Simulation summary

## AlB2-type manganese diboride, Zn substituting for Mn, 1 of 8 replaced
SevenNet-l3i5 (machine-learned potential) results
ΔE_sub: 2.1 eV

## ilmenite-type magnesium metagermanate
GGA-PBEsol results
reflectivity at 589 nm: 10.64 %
RI at 589 nm: 1.968
k (589 nm): 0.000
RI at 193 nm: 2.218
k (193 nm): 0.536
lab value: MgGeO3 (phase not stated): refractive index = 1.755 (at 589 nm, middle principal value)

## rhombohedral TlTaF6(11-20) surface (R-3m), slab thickness = 7.8 Å
r²SCAN results
IP: 9.1 eV

## TiPt8 (I4/mmm), (100) surface, 12.4 Å film
HSE results
computed band gap: 0.0 eV